First-principles data

[LAK ΔSCF on r2SCAN geometries] non-crystalline In–Ga–Zn oxide with [In]:[Ga]:[Zn] = 1:1:2, O atom (neighbours Ga at 1.93 Å (which has 3 O), Zn at 1.96 Å (4 O), In at 2.13 Å (5 O), Zn at 2.25 Å (5 O); 3.06 Å from the defect) at an O vacancy (charge 0; the missing O was bonded to 2 Ga and 1 Zn; nearest metals Ga at 1.5 Å, Ga at 1.7 Å, Zn at 2.0 Å, Zn at 3.5 Å and Ga at 3.6 Å) (remark: not checked against measurements; a learned potential made the glass): O 1s XPS binding energy shift vs. the mean over O atoms in the defect-free film = -0.20 eV
[r2SCAN ΔSCF] non-crystalline In–Ga–Zn oxide with [In]:[Ga]:[Zn] = 3:2:1, O atom (of a hydroxyl; neighbours Ga at 1.95 Å (which has 4 O), In at 2.20 Å (5 O), In at 2.35 Å (6 O); H at 0.990 Å; 0.99 Å from the defect) at interstitial H (charge +1; as a hydroxyl; nearest metals Ga at 2.4 Å, In at 2.5 Å, In at 2.8 Å, In at 2.9 Å and In at 3.0 Å) (remark: a learned potential made the glass; without the cell's charged background, about 0.2 eV higher per unit of positive charge): O 1s XPS binding energy shift vs. the mean over O atoms in the defect-free film = 2.05 eV
[LAK ΔSCF on r2SCAN geometries] non-crystalline In–Ga–Zn oxide with [In]:[Ga]:[Zn] = 5:1:6, O atom (neighbours Zn at 1.92 Å (which has 4 O), Zn at 1.96 Å (4 O), Zn at 2.01 Å (4 O), Ga at 2.10 Å (3 O); 3.09 Å from the defect) at an O vacancy holding one H (charge -1; as H on metal; the missing O was bonded to 2 In and 1 Ga; nearest metals Ga at 1.6 Å, In at 1.7 Å, In at 2.4 Å, Zn at 3.3 Å and Zn at 3.7 Å) (remark: not checked against measurements; a learned potential made the glass; it may ionize in a larger cell; metals trap two of the electrons, and in HSE06 such forms are almost never as stable as charge +1; without the cell's charged background, about 0.2 eV higher per unit of positive charge): O 1s XPS binding energy shift vs. the mean over O atoms in the defect-free film = 0.11 eV
[HSE06 ΔSCF on r2SCAN geometries] amorphous In-Ga-O with In:Ga = 1:5, O atom (neighbours Ga at 1.82 Å (which has 4 O), Ga at 1.92 Å (5 O), Ga at 2.02 Å (5 O)), defect-free, melt-quenched sample 8 (remark: not checked against measurements; a learned potential made the glass): O 1s XPS binding energy shift vs. the mean over O atoms in the defect-free film = -0.41 eV
[HSE06 ΔSCF on r2SCAN geometries] amorphous In-Zn-O with In:Zn = 1:2, O atom (of a hydroxyl; neighbours Zn at 1.97 Å (which has 4 O), Zn at 2.13 Å (5 O), In at 2.41 Å (6 O); H at 0.972 Å; 0.97 Å from the defect) at interstitial H (charge -1; as a hydroxyl; nearest metals Zn at 2.5 Å, Zn at 2.5 Å, In at 2.7 Å, In at 2.9 Å and Zn at 3.0 Å) (remark: a learned potential made the glass; it may ionize in a larger cell; metals trap two of the electrons, and in HSE06 such forms are almost never as stable as charge +1; includes a lasting rearrangement of the glass; without the cell's charged background, about 0.2 eV higher per unit of positive charge): O 1s XPS binding energy shift vs. the mean over O atoms in the defect-free film = 2.05 eV
[HSE06 ΔSCF on r2SCAN+rVV10 geometries] amorphous HfO2 with 6.7 F per nm², O atom (bonded to C) of intact adsorbed CO2, coverage 0.84 per nm² (remark: not checked against measurements; one small patch, and a learned potential made the glass; the surface is metastable, as it has a lower form; a bond of the surface opens; less sure, as electrons probably drifted into a level that the hole pulls down): chemical shift ΔEb of the oxygen 1s binding energy relative to oxygen bonded to carbon in CO2 vapour = -0.07 eV
[HSE06 ΔSCF] nitrided SiO2 layer on (001)-oriented Si, O atom (bonded to 1 P at 1.63 Å and 1 Si at 1.64 Å with an angle of 135°; bonded to the added P; 5.6 Å into the amorphous SiO2 from the other interface) at a Si dangling bond (backed by three O) with P in place of the Si (charge 0; 5.9 Å into the amorphous SiO2 from the interface) in a stack (remark: atoms' shifts narrowly missed their lab check; one small model of the interface): O 1s binding energy shift relative to the average inside the defect-free amorphous SiO2 = 0.08 eV
[r2SCAN ΔSCF on r2SCAN+rVV10 geometries] a-SiO2 (4.1 OH/nm²), O atom (in C12H28HfO4; bonded to C and Hf; O-C 1.41 Å, O-Hf 1.93 Å; one of 2 alike) of reacted Hf(OiPr)4 (split into C9H21HfO3 (on O) and C3H7O (on Si)), surface coverage 0.34 nm⁻² (remark: not checked against measurements; one small patch, and a learned potential made the glass; the surface is metastable, as it has a lower form; other products may be lower): core-level O 1s binding-energy shift (relative to O bonded to C and Hf in gaseous Hf(OiPr)4) = -0.16 eV, initial-state part of the O 1s shift (relative to O bonded to C and Hf in gaseous Hf(OiPr)4) = 0.36 eV, final-state (screening) part of the O 1s shift (relative to O bonded to C and Hf in gaseous Hf(OiPr)4) = -0.52 eV